First-principles data

At the r2SCAN level, Hg4MgSeTe4 (I-4, tetragonal) shows a theoretical density of 6.932 g/cm3, a mean nearest-neighbor separation of 2.745 Å, a cell parameter a of 10.24 Å, a cell length c of 6.475 Å and an average distance from the Mg site to its 4 nearest neighbors of 2.788 Å.

According to r2SCAN+rVV10, lead magnesium selenide (PbMgSe2) (Cm, monoclinic) has a theoretical density of 6.004 g/cm3, a mean nearest-neighbor separation of 2.658 Å, a cell parameter a of 12.29 Å, a cell parameter along the b axis of 4.087 Å, a cell length c of 4.290 Å and a conventional-cell β of 90.11 °.

At the PBEsol level, ZrSiO4 (I-4m2, tetragonal) shows a theoretical density of 4.447 g/cm3, a mean nearest-neighbor separation of 1.832 Å, a cell parameter a of 3.718 Å, a cell length c of 9.904 Å and an average distance from the Si site to its 6 nearest neighbors of 1.835 Å. When ZrSiO4 (α, I41/amd) is measured, the density is 4.7 g/cm³.

At the PBE level, cadmium indium oxide (Cd2In2O5) (P63/mmc, hexagonal) shows a theoretical density of 6.490 g/cm3, a mean nearest-neighbor separation of 2.182 Å, a cell parameter a of 3.579 Å, a cell length c of 24.65 Å and an average distance from the Cd site to its 4 nearest neighbors of 2.210 Å.

At the PBEsol level, strontium zirconium lead oxide (Sr2ZrPbO6) (P4/mmm, tetragonal) shows a theoretical density of 6.489 g/cm3, a mean nearest-neighbor separation of 2.246 Å, a cell parameter a of 4.185 Å, a cell length c of 8.322 Å and an average distance from the Zr site to its 6 nearest neighbors of 2.075 Å.

At the PBE level, Cd4Mg2S5Te (P3m1, trigonal) shows a theoretical density of 4.077 g/cm3, a mean nearest-neighbor separation of 2.541 Å, a cell parameter a of 4.225 Å, a cell length c of 20.71 Å and an average distance from the Mg site to its 4 nearest neighbors of 2.585 Å.

According to PBEsol, ZrCr2N3 (P-3m1) has a theoretical density of 6.824 g/cm3, a mean nearest-neighbor separation of 2.088 Å, a cell parameter a of 3.065 Å, a cell length c of 7.094 Å and an average distance from the Cr site to its 6 nearest neighbors of 2.083 Å.

According to r2SCAN, Au2In3Sn (R-3m) (R-3m order with 50% unlike pairs) has a theoretical density of 9.871 g/cm3, a mean nearest-neighbor separation of 2.846 Å, a cell parameter a of 4.670 Å and a cell length c of 45.80 Å.

According to PBEsol, Fe3PtB4 (Pm) has a theoretical density of 10.01 g/cm3, a mean nearest-neighbor separation of 1.973 Å, a cell parameter a of 3.971 Å, a cell parameter along the b axis of 3.119 Å, a cell length c of 5.436 Å and a conventional-cell β of 92.19 °.

At the rev-vdW-DF2 level, tungsten oxide (WO2) (R3m, rhombohedral) shows a theoretical density of 10.33 g/cm3, a mean nearest-neighbor separation of 2.051 Å, a cell parameter a of 2.832 Å, a cell length c of 14.99 Å and an average distance from the O site to its 3 nearest neighbors of 2.051 Å. Measurements on WO2 (P21/c) find a density of 11.05 g/cm³.

At the PBEsol level, barium zirconium hafnium oxide (Ba2ZrHfO6) (P4/mmm, tetragonal) shows a theoretical density of 7.363 g/cm3, a mean nearest-neighbor separation of 2.249 Å, a cell parameter a of 5.889 Å, a cell length c of 4.164 Å and an average distance from the Hf site to its 6 nearest neighbors of 2.075 Å.

At the PBEsol level, tungsten chromium nitride (W7CrN8) (P3m1, trigonal) shows a theoretical density of 15.42 g/cm3, a mean nearest-neighbor separation of 2.118 Å, a cell parameter a of 5.642 Å, a cell length c of 5.668 Å and an average distance from the W site to its 6 nearest neighbors of 2.166 Å.

According to rev-vdW-DF2, BeAu2SiC2 (P-6m2, hexagonal) has a theoretical density of 9.536 g/cm3, a mean nearest-neighbor separation of 2.077 Å, a cell parameter a of 3.059 Å, a cell length c of 9.776 Å and an average distance from the Au site to its 6 nearest neighbors of 2.699 Å.

At the PBEsol level, ordered Mg0.25Zn0.75S (Pm-3m, cubic) shows a theoretical density of 4.481 g/cm3, a mean nearest-neighbor separation of 2.528 Å, a cell parameter a of 5.056 Å and an average distance from the S site to its 6 nearest neighbors of 2.528 Å.

According to PBEsol, Cd5SnS2Se4 (P3m1, trigonal) has a theoretical density of 5.196 g/cm3, a mean nearest-neighbor separation of 2.612 Å, a cell parameter a of 4.245 Å, a cell length c of 21.73 Å and an average distance from the Sn site to its 4 nearest neighbors of 2.885 Å.

According to rev-vdW-DF2, Pb4C3Ge (R3m, rhombohedral) has a theoretical density of 8.818 g/cm3, a mean nearest-neighbor separation of 2.369 Å, a cell parameter a of 3.893 Å, a cell length c of 40.35 Å and a d_avg (Pb site to first-shell neighbours) of 2.351 Å.

At the r2SCAN level, potassium barium iodide (KBaI3) (Pnma, orthorhombic) shows a theoretical density of 3.714 g/cm3, a mean nearest-neighbor separation of 3.452 Å, a cell parameter a of 9.321 Å, a cell parameter along the b axis of 12.62 Å, a cell length c of 8.470 Å and a closest interatomic contact involving barium of 3.411 Å.

According to PBE+D3(BJ), TiZrS4 (P-3m1) has a theoretical density of 3.712 g/cm3, a mean nearest-neighbor separation of 2.488 Å, a cell parameter a of 3.508 Å, a cell length c of 11.22 Å and an average distance from the Zr site to its 6 nearest neighbors of 2.532 Å.

At the PBE level, tin telluride (SnTe2) (Fd-3m, cubic) shows a theoretical density of 6.124 g/cm3, a mean nearest-neighbor separation of 2.997 Å, a cell parameter a of 11.75 Å and an average distance from the Te site to its 3 nearest neighbors of 2.997 Å.

According to PBEsol, lanthanum yttrium aluminum oxide (La2YAlO6) (P3m1, trigonal) has a theoretical density of 5.931 g/cm3, a mean nearest-neighbor separation of 2.186 Å, a cell parameter a of 3.699 Å, a cell length c of 11.57 Å and an average distance from the Al site to its 4 nearest neighbors of 2.053 Å.

At the PBEsol level, strontium tin titanium oxide (Sr2SnTiO6) (I4/m, tetragonal) shows a theoretical density of 5.831 g/cm3, a mean nearest-neighbor separation of 2.089 Å, a cell parameter a of 5.576 Å, a cell length c of 8.020 Å and an average distance from the Sn site to its 6 nearest neighbors of 2.052 Å.

At the PBE+D3(BJ) level, titanium rhenium sulfide (Ti3ReS8) (Pmm2, orthorhombic) shows a theoretical density of 4.542 g/cm3, a mean nearest-neighbor separation of 2.400 Å, a cell parameter a of 3.227 Å, a cell parameter along the b axis of 11.76 Å, a cell length c of 5.650 Å and an average distance from the Ti site to its 6 nearest neighbors of 2.415 Å.

At the PBEsol level, ordered Ta0.5Nb0.5P (P-3m1, trigonal) shows a theoretical density of 8.909 g/cm3, a mean nearest-neighbor separation of 2.511 Å, a cell parameter a of 3.345 Å, a cell length c of 12.91 Å and an average distance from the P site to its 6 nearest neighbors of 2.517 Å.

At the PBEsol level, AgNaClBr (P3m1, trigonal) shows a theoretical density of 3.508 g/cm3, a mean nearest-neighbor separation of 2.629 Å, a cell parameter a of 4.345 Å, a cell length c of 7.129 Å and an average distance from the Na site to its 4 nearest neighbors of 2.731 Å.

At the PBEsol level, zirconium selenide (ZrSe2) (Fm-3m, cubic) shows a theoretical density of 6.010 g/cm3, a mean nearest-neighbor separation of 2.817 Å, a cell parameter a of 6.506 Å and an average distance from the Se site to its 4 nearest neighbors of 2.817 Å. Measurements on ZrSe2 (hexagonal, P-3m1) find a density of 5.48 g/cm³.

According to PBEsol, Al3PAs2 (P3m1, trigonal) has a theoretical density of 3.282 g/cm3, a mean nearest-neighbor separation of 2.413 Å, a cell parameter a of 3.967 Å, a cell length c of 9.717 Å and an average distance from the Al site to its 4 nearest neighbors of 2.430 Å.

At the PBEsol level, indium gallium aluminum arsenide (In2GaAlAs4) (Cm, monoclinic) shows a theoretical density of 5.106 g/cm3, a mean nearest-neighbor separation of 2.499 Å, a cell parameter a of 13.81 Å, a cell parameter along the b axis of 4.162 Å, a cell length c of 7.195 Å and a conventional-cell β of 100.1 °.

According to PBE, L12 InPt3 has a theoretical density of 17.53 g/cm3, a mean nearest-neighbor separation of 2.862 Å, a cell parameter a of 4.048 Å and an average distance from the In site to its 12 nearest neighbors of 2.862 Å. In experiments on it, the density is 18.33 g/cm³ (yixunite, given as specific gravity) and a = 3.99 Å (Cu3Au type).

At the PBEsol level, cesium lithium nickel fluoride (CsLiNiF6) (F-43m, cubic) shows a theoretical density of 3.518 g/cm3, a mean nearest-neighbor separation of 2.053 Å, a cell parameter a of 8.387 Å and an average distance from the Li site to its 12 nearest neighbors of 2.981 Å.

At the rev-vdW-DF2 level, Al2B2N3P (Pmm2, orthorhombic) shows a theoretical density of 2.638 g/cm3, a mean nearest-neighbor separation of 1.613 Å, a cell parameter a of 2.780 Å, a cell parameter along the b axis of 5.962 Å, a cell length c of 5.642 Å and a d_avg (Al site to first-shell neighbours) of 1.793 Å.

At the r2SCAN level, tetragonal CaTiO3 perovskite shows a theoretical density of 4.014 g/cm3, a mean nearest-neighbor separation of 2.046 Å, a cell parameter a of 5.372 Å, a cell length c of 7.794 Å and a closest interatomic contact involving titanium of 1.948 Å. Measurements on it find a = 5.498, c = 7.783 Å (tetragonal, high-temperature phase, between 1498 and 1634 K). Measurements on CaTiO3 (orthorhombic phase II, Pnma) find a density of 4.1 g/cm³ (298 K).

According to r2SCAN, Sn2Ge5Pb (R3m, rhombohedral) has a theoretical density of 5.979 g/cm3, a mean nearest-neighbor separation of 2.590 Å, a cell parameter a of 4.258 Å, a cell length c of 42.87 Å and an average distance from the Pb site to its 4 nearest neighbors of 2.791 Å.